| formula | symmetry | case | theory | remark | surface formation energy [J m-2] | experiment |
|---|---|---|---|---|---|---|
| Ga2S2Te | Cc | (010) surface, 10.4 Å film | HSEsol | doubtful: it includes the strain energy of another functional's geometry | 0.6 | - |
| (110)-oriented Hf4RhIn surface | P4/mmm | 4.6 Å thin film | DFT (r2SCAN) | - | 1.8 | - |
| (100)-oriented Ti2Se surface | C2/m | 13.7 Å thin film | hybrid DFT (HSE06) | doubtful: it includes the strain energy of another functional's geometry | 1.0 | - |
| (10-10)-oriented Rb2LiTiCl6 surface | P-3m1 | 6.0 Å thin film | DFT (PBEsol) | - | 0.1 | - |
| (110)-oriented CaMgAuIn surface | C2/m | 12.4 Å thin film | DFT (r2SCAN) | - | 1.0 | - |
| (100)-oriented PdAuAg4 surface | C2/m | 12.8 Å thin film | DFT (PBEsol) | - | 1.2 | - |
| (101)-oriented FeNi2 surface | I4_1/amd | 10.3 Å thin film | EAM (force field) | - | 2.0 | - |
| Sr2MgZn | Fm-3m | (110) surface, 11.2 Å film | r²SCAN+D3(BJ)-ATM | - | 0.6 | - |
| (001)-oriented MnP-type RhSb surface | - | 12.6 Å thin film | DFT (r2SCAN) | - | 1.0 | - |
| (10-10)-oriented Sr2NiCu surface | P6_3/mmc | 10.8 Å thin film | r²SCAN+rVV10 | - | 0.9 | - |
| (110)-oriented Zr4Ag surface | I4/m | 5.0 Å thin film | DFT (LDA) | doubtful: it includes the strain energy of another functional's geometry | 2.3 | - |
| (010)-oriented Al2O3 surface | C2/c | 11.5 Å thin film | DFT (r2SCAN) | - | 1.8 | Al2O3 (phase not stated): mean surface energy 0.905 J/m² (polycrystal) |
| (010)-oriented ScTi2N2 surface | Immm | 4.1 Å thin film | MACE-MPA-0 (machine-learned potential) | - | 1.7 | - |
| (110)-oriented PtCu2Al surface | F-43m | 4.2 Å thin film | DFT (PBEsol) | - | 1.6 | - |
| (110)-oriented IrAu8 surface | I4/mmm | 12.2 Å thin film | hybrid DFT (HSE06) | doubtful: it includes the strain energy of another functional's geometry | 1.0 | - |
| (110)-oriented Ba2IrPdIn4 surface | Amm2 | 9.8 Å thin film | DFT (PBEsol) | - | 1.0 | - |